Simulation summary

Calculations on B19 MoPt (-1% uniaxial strain along [001]) with PET-MAD-S 1.6 (machine-learned potential) yield an energy relative to the unstrained cell of 1.910 meV/atom and a uniaxial stress, positive in tension of -4.074 GPa.

With DFT-r2SCAN, we obtain for Be1 Se2 Zn1 in P-4m2 (-1% uniaxial strain along [001]) an energy relative to the unstrained cell of 0.418 meV/atom and a uniaxial stress, positive in tension of -0.743 GPa.

With vdW-DF3-opt2, we obtain for rhombohedral graphite (C) in R-3m (-3.6% biaxial strain in the (0001) plane, other dimensions held) an energy relative to the unstrained cell of 98.16 meV/atom and a mean in-plane stress, positive in tension of -54.08 GPa.

Calculations on In2BiSbS6 in Pmn21 (+1.5% biaxial strain in the (100) plane, other dimensions held) with DFT-r2SCAN yield an energy relative to the unstrained cell of 2.009 meV/atom and a mean in-plane stress, positive in tension of 0.833 GPa.

With DFT-PBEsol, we obtain for I1 K1 O6 Pt1 in P312 (-0.75% biaxial strain in the (11-20) plane) an energy relative to the unstrained cell of 0.522 meV/atom and a mean in-plane stress, positive in tension of -0.718 GPa.

With r2SCAN+D3(BJ)-ATM+SOC, we obtain for In5 P4 Sb1 in Imm2 (-3.6% biaxial strain in the (100) plane) an energy relative to the unstrained cell of 28.04 meV/atom and a mean in-plane stress, positive in tension of -4.649 GPa.

With EAM (force field), we obtain for Pt1 Ta5 in C2/m (+1.5% biaxial strain in the (100) plane, other dimensions held) an energy relative to the unstrained cell of 9.957 meV/atom and a mean in-plane stress, positive in tension of 5.818 GPa.

With SevenNet-0 (machine-learned potential), we obtain for O6 Pd1 Pt2 Sr1 in Cmmm (+3% biaxial strain in the (100) plane) an energy relative to the unstrained cell of 18.09 meV/atom and a mean in-plane stress, positive in tension of 7.573 GPa.

With r2SCAN+D3(BJ), we obtain for Cd3Zn2Se2Te3 in R3m (+0.75% biaxial strain in the (0001) plane) an energy relative to the unstrained cell of 0.931 meV/atom and a mean in-plane stress, positive in tension of 0.668 GPa.

Calculations on S1 Se1 Zr1 in P21/m (+0.75% biaxial strain in the (100) plane) with rVV10 yield an energy relative to the unstrained cell of 1.158 meV/atom and a mean in-plane stress, positive in tension of 0.989 GPa.

With r2SCAN+rVV10, we obtain for Pb5 Sr1 Te6 in C2/m (+3% biaxial strain in the (010) plane) an energy relative to the unstrained cell of 14.94 meV/atom and a mean in-plane stress, positive in tension of 2.187 GPa.

With BEEF-vdW, we obtain for Al3 As2 In4 Sb5 in R3m (+3% uniaxial strain along [0001]) an energy relative to the unstrained cell of 6.623 meV/atom and a uniaxial stress, positive in tension of 2.180 GPa.